* beta-strontium cyanamide(11-20) surface, 5.9 Å film: N12-SX valence band maximum below the vacuum level 4.20 eV
* Y4RhAl [F-43m], Au substituting for Rh, 1 in 4: DFT-PBEsol D(E) averaged from about 0.4 eV below to about 0.4 eV above EF 0.907 states/eV per atom
* Pt2NiGa intermetallic [P4/mmm]: DFT (LDA) D(E) averaged from about 0.4 eV below to about 0.4 eV above EF 0.855 states/eV per atom
* kotulskite (palladium monotelluride) [P63/mmc], tantalum substituting for palladium, 1 in 16: optPBE-vdW (remark: doubtful: it includes the strain energy of another functional's geometry) ΔE_sub 0.90 eV
* yttrium copper oxide (Y2CuO4) [Cmce], (110) surface plane, 9.8 Å film: DFT (r2SCAN) average nearest-neighbor distance ⟨dNN⟩ 2.017 angstrom, slab thickness d between the centres of the outermost atoms 9.086 angstrom, shortest nearest-neighbor distance 1.799 angstrom
* rutile VO2 [P42/mnm], Mo substituting for V, 1 in 8: DFT (r2SCAN) D(E) averaged from about 0.4 eV below to about 0.4 eV above EF 0.370 states/eV per atom, spin polarization near the Fermi level 97.07 %, total magnetization of the cell 9 Bohr magnetons, largest single-site spin moment (m_max) 1.224 Bohr magnetons
* Mg2TiAu3 intermetallic [P4/mmm], (101) surface plane, 6.0 Å film: optB86b-vdW+SOC (remark: doubtful) D(E) averaged from about 0.2 eV below to about 0.2 eV above EF 0.593 states/eV per atom
* nickel orthosilicate (Ni2SiO4) [Fd-3m], copper substituting for nickel, 1 in 8: DFT-PBEsol ΔE_sub 0.64 eV
* hafnium zirconium nitride (Hf2Zr2N3) [C2/m], (001) surface plane, 10.8 Å film: rev-vdW-DF2 (remark: doubtful: it includes the strain energy of another functional's geometry) surface energy γ 2.26 J/m²
* Cd7HgSe7Te [Cm], neutral selenium vacancy (site 5 of 7), 32-atom cell: HISS theoretical largest eigenvalue gap in the neighborhood of the Fermi level 1.672 eV, theoretical highest occupied to lowest unoccupied eigenvalue gap 1.672 eV
* lanthanum gallium silicide (LaGa2Si2) [P-3m1], (11-20) surface plane, 12.8 Å film: DFT-PBEsol WF 3.81 eV
* La2Pt3AgSn4 intermetallic [P-4m2]: HISS D(E) averaged from about 0.4 eV below to about 0.4 eV above EF 0.330 states/eV per atom
* scandium iridium oxide (ScIrO4) [P21/c], (001) surface plane, 3.5 Å film: optPBE-vdW valence band maximum below the vacuum level 6.21 eV
* ScRhNi2B [P4/mmm]: DFT-PBEsol D(E) averaged from about 0.4 eV below to about 0.4 eV above EF 0.617 states/eV per atom
* LaYSbBi [R3m], zirconium substituting for lanthanum, 25% Zr: HISS D(E) averaged from about 0.4 eV below to about 0.4 eV above EF 0.202 states/eV per atom
* SrCaPtAl intermetallic [R3m]: DFT (r2SCAN) theoretical electronic band gap 0.00 eV